Simulation summary

According to r2SCAN, As2LaTi (R-3m, no. 166) has a La 5d orbital occupancy per atom of 2.1, a La 4f orbital occupancy per atom of 0.2, a lanthanum 4f band centre (filled states only, Fermi level at zero) of -1.91 eV, a Ti 3d orbital occupancy per atom of 2.7, a titanium 3d band centre (filled states only, Fermi level at zero) of -2.29 eV and an As 4s orbital occupancy per atom of 1.5.
At the r2SCAN level, Cu5FeGa2 (P4/mmm, no. 123) shows a Ga 4p orbital occupancy per atom of 2.9 and a gallium 4p band centre (filled states only, Fermi level at zero) of -3.94 eV.
At the r2SCAN level, Ni5WZn4 (P4/mmm, no. 123) shows a W 5d orbital occupancy per atom of 5.1, a tungsten 5d band centre (filled states only, Fermi level at zero) of -3.20 eV, a Ni 3d orbital occupancy per atom of 9.0, a nickel 3d band centre (filled states only, Fermi level at zero) of -1.90 eV, a Zn 3d orbital occupancy per atom of 10 and a zinc 3d band centre (filled states only, Fermi level at zero) of -7.44 eV.
At the r2SCAN level, NbNi14Sn (P4/mmm, no. 123) shows a Sn 5p orbital occupancy per atom of 3.1 and a tin 5p band centre (filled states only, Fermi level at zero) of -4.83 eV.
According to r2SCAN+rVV10, TaNi2Te3 (P21/m) has a Te 5p orbital occupancy per atom of 4.3 and a tellurium 5p band centre (filled states only, Fermi level at zero) of -3.48 eV.
According to r2SCAN+rVV10, AcK3La2Se6 (C2/m, no. 12) has a K 3p orbital occupancy per atom of 6.0, an occupied K 3p band center relative to the valence band maximum of -12.71 eV, a La 5d orbital occupancy per atom of 1.7, a La 4f orbital occupancy per atom of 0.2, an occupied La 4f band center relative to the valence band maximum of -0.54 eV and an Ac 6d orbital occupancy per atom of 1.8.
At the r2SCAN+rVV10 level, C16H11FeNO5S2 (P-1, no. 2) shows a N 2p orbital occupancy per atom of 3.6, an occupied N 2p band center relative to the valence band maximum of -3.57 eV, a H 1s orbital occupancy per atom of 0.7, an occupied H 1s band center relative to the valence band maximum of -6.03 eV, a Fe 3d orbital occupancy per atom of 6.9 and an occupied Fe 3d band center relative to the valence band maximum of -2.44 eV.
According to r2SCAN+rVV10, C10H11Cl2NO2 (Pc, no. 7) has a C 2p orbital occupancy per atom of 2.8, an occupied C 2p band center relative to the valence band maximum of -4.60 eV, a H 1s orbital occupancy per atom of 0.7, an occupied H 1s band center relative to the valence band maximum of -5.01 eV, an O 2p orbital occupancy per atom of 4.3 and an occupied O 2p band center relative to the valence band maximum of -3.92 eV.
At the r2SCAN+U level, BaNiF5 (P212121) shows a Ba 5p orbital occupancy per atom of 6.0, an occupied Ba 5p band center relative to the valence band maximum of -9.32 eV, a Ni 3d orbital occupancy per atom of 7.9, an occupied Ni 3d band center relative to the valence band maximum of -3.21 eV, a F 2p orbital occupancy per atom of 5.7 and an occupied F 2p band center relative to the valence band maximum of -2.59 eV.
According to r2SCAN, BiFO3Te (P2_1/m, no. 11) has a Te 5p orbital occupancy per atom of 1.9, an occupied Te 5p band center relative to the valence band maximum of -3.96 eV, an O 2p orbital occupancy per atom of 5.0, an occupied O 2p band center relative to the valence band maximum of -2.42 eV, a F 2p orbital occupancy per atom of 5.6 and an occupied F 2p band center relative to the valence band maximum of -3.52 eV.
According to r2SCAN, AgBa3Sn3 (C2/m, no. 12) has a Sn 5p orbital occupancy per atom of 3.6 and a tin 5p band centre (filled states only, Fermi level at zero) of -1.49 eV.
At the r2SCAN level, CaCu2Al9 (I41/amd) shows a Cu 3d orbital occupancy per atom of 9.7, a copper 3d band centre (filled states only, Fermi level at zero) of -4.32 eV, an Al 3p orbital occupancy per atom of 2.3 and an aluminum 3p band centre (filled states only, Fermi level at zero) of -4.27 eV.